First-principles data

Task: estimate the transition-state theory on optB88-vdW//r2SCAN+rVV10 result for the reaction MoCl5 → MoCl4* + Cl* at a full inhibitor layer of methanethiol (bound by MeSH → CH3S* + ½ H2; 6.2 per nm²) on bare TiN(100) (1.78 nm² cell, gas at 10 Pa) (remark: not checked against measurements; from a constrained structure, not a true saddle; other bonds change too; the rate leaves out the wait in a deeper state, so may be far too fast; the top may be a constrained point on the way into the layer; with estimated vibrations).
Answer: log10 of the reverse rate constant in s⁻¹ at 400 °C 4.7

Task: estimate the transition-state theory on HSE06-D3(BJ)//r2SCAN+rVV10 result for the reaction N-H* + PCl3 → N-PCl2* + HCl on amorphous Si2N2O slab bearing NH2 (1.7 nm⁻²), OH (3.4 nm⁻²) and NH (3.4 nm⁻²) (A = 1.18 nm², P = 10 Pa) (remark: r2SCAN+rVV10 missed its lab check on sticking probabilities; its edge-sharing tetrahedra may be unusually reactive; one patch of a glass that a learned potential made; the adsorbed by-product has given its proton to another atom; the saddle covers only part of the step; the slab has a lower form).
Answer: log10 of the reverse rate constant in s⁻¹ at 250 °C -1.6